Al on the Sn site in BiSnSbO₆ (space group P312) was studied in HSE06 (remark: further charges may be stable), where its (0/-) CTL above the VBM equals 0.02 eV and its (0/-) CTL below the CBM equals 3.43 eV.